Calculated properties

* NiPtAl intermetallic (Pnma): DFT-r2SCAN ΔE<sub>f</sub> -0.72 eV atom⁻¹
* HfRhPdSn intermetallic (F-43m): r2SCAN+SOC (remark: doubtful: it includes the strain energy of another functional's geometry) ΔE<sub>f</sub> -0.74 eV atom⁻¹
* ordered Cd<sub>0.625</sub>Hg<sub>0.375</sub>Te (P-4): DFT-HSE06 ΔE<sub>f</sub> -0.48 eV atom⁻¹
* hafnium zirconium niobium nitride Hf<sub>6</sub>ZrNbN<sub>8</sub> (P3m1): DFT-r2SCAN ΔE<sub>f</sub> -1.87 eV atom⁻¹
* Nb<sub>2</sub>W intermetallic (I4/mmm): PET-OMat-S (machine-learned potential) ΔE<sub>f</sub> -0.01 eV atom⁻¹
* lead mercury tin selenide PbHgSn<sub>2</sub>Se<sub>4</sub> (Cccm): WC (remark: doubtful: it includes the strain energy of another functional's geometry) ΔE<sub>f</sub> -0.46 eV atom⁻¹
* zirconium tungsten molybdenum nitride ZrW<sub>2</sub>MoN<sub>2</sub> (P4mm): DFT-PBEsol ΔE<sub>f</sub> -0.25 eV atom⁻¹
* Mg2NbN3 (C2/c): SevenNet-0 (machine-learned potential) ΔE<sub>f</sub> -1.03 eV atom⁻¹
* Ba4Pd5Rh3Cd4 (Cm): DFT-HSE06 (remark: doubtful: it includes the strain energy of another functional's geometry) ΔE<sub>f</sub> -0.46 eV atom⁻¹
* VTa2NbC4 (R3m): r2SCAN+SOC (remark: doubtful: it includes the strain energy of another functional's geometry) ΔE<sub>f</sub> -0.66 eV atom⁻¹
* Ag<sub>2</sub>SiSTe<sub>2</sub> (Cmc2<sub>1</sub>): DFT-HSE06 ΔE<sub>f</sub> -0.22 eV atom⁻¹
* yttrium gold silicide Y<sub>3</sub>Au<sub>4</sub>Si<sub>4</sub> (Immm): DFT-PBEsol ΔE<sub>f</sub> -0.81 eV atom⁻¹
* hafnium zirconium carbide Hf<sub>2</sub>ZrC<sub>3</sub> (I4/mmm): SevenNet-l3i5 (machine-learned potential) ΔE<sub>f</sub> -0.95 eV atom⁻¹
* RhPtNiAl<sub>3</sub> intermetallic (P4mm): WC (remark: doubtful: it includes the strain energy of another functional's geometry) ΔE<sub>f</sub> -0.88 eV atom⁻¹
* Hf<sub>2</sub>CoNi<sub>6</sub> intermetallic (C2/m): DFT-PBEsol ΔE<sub>f</sub> -0.44 eV atom⁻¹
* NiAu<sub>4</sub> intermetallic (I4/m): MACE-MPA-0 (machine-learned potential) ΔE<sub>f</sub> 0.07 eV atom⁻¹
* Ca3AuIn3Ge2 (P-62m): optB86b-vdW (remark: doubtful: it includes the strain energy of another functional's geometry) ΔE<sub>f</sub> -0.63 eV atom⁻¹
* Ba<sub>6</sub>Sr<sub>8</sub>Ni intermetallic (R-3): BEEF-vdW (remark: doubtful: it includes the strain energy of another functional's geometry) ΔE<sub>f</sub> -0.01 eV atom⁻¹
* barium gallium germanide Ba<sub>4</sub>GaGe<sub>7</sub> (P-6m2): vdW-DF-C09 (remark: doubtful: it includes the strain energy of another functional's geometry) ΔE<sub>f</sub> -0.61 eV atom⁻¹
* Sc2RhGa3 (P63/mmc): DFT-HSE06 (remark: doubtful: it includes the strain energy of another functional's geometry) ΔE<sub>f</sub> -0.89 eV atom⁻¹
* Ag2SnGeSi2P6 (P1): DFT-HSE06 ΔE<sub>f</sub> -0.07 eV atom⁻¹
* MgZnAl intermetallic (P-62m): PET-OMAD-S (machine-learned potential) ΔE<sub>f</sub> -0.06 eV atom⁻¹
* CdHg4Te5 (I-4): PET-MAD-S 1.6 (machine-learned potential) ΔE<sub>f</sub> -0.29 eV atom⁻¹
* Mg<sub>2</sub>Hg<sub>4</sub>SeS<sub>5</sub> (P1): PET-MAD-S 1.6 (machine-learned potential) ΔE<sub>f</sub> -0.69 eV atom⁻¹